Computed values

| formula | symmetry | case | functional | WF [eV] |
|---|---|---|---|---|
| (111)-oriented L12 Pt$_3$Mn surface | - | - | r2SCAN | 5.1 |
| (041)-oriented orthorhombic NiSc$_2$Si$_6$ surface | Cmmm | spin-unpolarized | r2SCAN | 4.2 |
| NbTcO4 | Pbcn | (130) surface | r2SCAN | 4.7 |
| (105)-oriented tetragonal Ir$_2$Hf$_2$La surface | I4/mmm | - | r2SCAN | 3.3 |
| Ni2CuSi | P4/mmm | (110) surface, no spin | r2SCAN | 4.8 |
| NiSn4 | P3121 | (10-12) surface, no spin | r2SCAN | 4.4 |
| (110)-oriented orthorhombic Ni$_3$Zr$_2$Si$_4$ surface | Cmce | spin-unpolarized | r2SCAN | 4.4 |
| (100)-oriented monoclinic TaHf$_5$C$_4$ surface | C2/m | - | r2SCAN | 3.4 |
| (010)-oriented orthorhombic SnNiLi surface | Pmmn | spin-unpolarized | r2SCAN | 4.0 |
| (112)-oriented orthorhombic AlPtNb surface | Cmcm | - | r2SCAN | 4.3 |
| KIn4 | I4/mmm | (102) surface | r2SCAN | 3.5 |
| (0001)-oriented rhombohedral Ni$_3$CoAs$_8$ surface | R-3 | spin-unpolarized | r2SCAN | 4.9 |
| (100)-oriented monoclinic Zr$_3$Mg$_2$N$_5$ surface | C2/m | - | r2SCAN | 2.5 |
| (001)-oriented orthorhombic Al$_2$PtOs$_3$ZrHfBa surface | Pmmn | - | PBEsol | 2.3 |
| (20-21)-oriented hexagonal PdBa surface | P6$_3$/mmc | - | PBEsol | 2.4 |
| (201)-oriented tetragonal Ni$_2$YbAs$_2$ surface | P4/nmm | spin-unpolarized | r2SCAN | 4.0 |
| (113)-oriented tetragonal CuZrGe$_2$ surface | P4/nmm | - | r2SCAN | 4.1 |
| (110)-oriented cubic IrRuTaMg surface | F-43m | - | r2SCAN | 4.5 |
| Sc2Fe3Co | R-3m | (21-31) surface | r2SCAN | 3.5 |
| (131)-oriented orthorhombic ordered Ta$_{1.5}$Nb$_{0.5}$Si surface | Cmmm | - | r2SCAN | 4.4 |
| Cs6Pt5 | R-3 | (11-20) surface | r2SCAN | 1.1 |
| (013)-oriented orthorhombic AuLa$_2$ surface | Pnma | - | PBEsol | 3.0 |
| Cs2AuH2 | I4/mmm | (101) surface | r2SCAN+rVV10 | 1.9 |
| (010)-oriented orthorhombic Ti$_4$CaSiN$_3$ surface | Cmcm | - | r2SCAN | 2.6 |